Simulation summary

Formula	Symmetry	Case	Method	Mean shielding of ²⁵Mg [ppm]	Spread of ²⁵Mg's shielding between its sites [ppm]
tetragonal MgAl2GeN4	I-42m, #121	element: Mg	PBEsol	452.3	0